Computed values

HfTiCSi(1 0 0) (space group Pmn2<sub>1</sub>, #31) (9.1 Å film) was studied in r2SCAN, where its density of states within about 0.2 eV of the Fermi energy equals 0.631 states/eV per atom.

Neutral V<sub>Al</sub> (site 2 of 3) in ordered Ga<sub>0.5</sub>Al<sub>0.5</sub>N (space group P3m1, #156) (48-atom cell, from the pure elements) was studied in SevenNet-l3i5 (machine-learned potential), where its defect formation enthalpy ΔH<sub>f</sub> equals 8.74 eV.

Within PBE, TaWN<sub>2</sub> (space group P3m1, #156) is found to have a density of states within about 0.2 eV of the Fermi energy of 0.742 states/eV per atom and a mean Fermi velocity ⟨v<sub>F</sub>⟩ of 2.776 10⁵ m/s.

Within LAK, delta-WN (space group P-6m2) is found to have a density of states within about 0.4 eV of the Fermi energy of 0.505 states/eV per atom.

The (001) surface of Ge (space group P43212) (7.1 Å film, hydrogen-capped) was studied in HSE06, where its electron affinity (EA) equals 3.45 eV.

Neutral V<sub>W</sub> (next to 10 Si) in ordered WGe<sub>0.5</sub>Si<sub>1.5</sub> (space group Cmmm, #65) (24-atom cell, from the pure elements) was studied in PBE (remark: doubtful: it includes the strain energy of another functional's geometry), where its defect formation enthalpy ΔH<sub>f</sub> equals 3.22 eV.

WSiC<sub>2</sub>(11-20) (space group P6<sub>3</sub>mc, #186) (7.7 Å film) was studied in SevenNet-l3i5 (machine-learned potential), where its surface energy per unit area equals 2.61 J/m².

Within PBE, hexagonal TaSi<sub>2</sub> is found to have a density of states within about 0.2 eV of the Fermi energy of 0.367 states/eV per atom.

Neutral Li<sub>i</sub> in K<sub>6</sub>MgO<sub>4</sub> (space group P6<sub>3</sub>mc, #186) (44-atom cell, from the pure elements) was studied in MACE-MPA-0 (machine-learned potential), where its defect formation enthalpy ΔH<sub>f</sub> equals 0.22 eV.

Mg8SiGe3 (space group Pm-3m) was studied in r2SCAN, where its lattice parameter a equals 6.348 Å.

Within PBE, a two-dimensional crystal of WSSe (space group Cm, #8) (1 layer) (remark: doubtful) is found to have an ionization potential (IP) of 5.64 eV.

As<sub>Te</sub> (6-fold site) in a sheet of Sb<sub>2</sub>Te<sub>3</sub> (under -2% of biaxial strain in its plane, 8.33% As) was studied in PBE, where its vacuum work function equals 4.86 eV.